{"formula": "H/Si(001)-(2×1) with ε∥ = −3.0%", "case": "reaction SiCl2(g) + H* → SiHCl2* (insertion in a surface bond) at a surface Si atom, 2.22 nm² slab cell", "xc": "r2SCAN+rVV10", "zero-point correction to the activation barrier (from the adsorbed state) [eV]": -0.02, "zero-point correction to the transition-state energy (relative to the separated reactants) [eV]": -0.01, "zero-point correction to the adsorption energy before reaction [eV]": 0.02, "zero-point correction to the reaction energy (from the separated reactants to the product) [eV]": 0.07}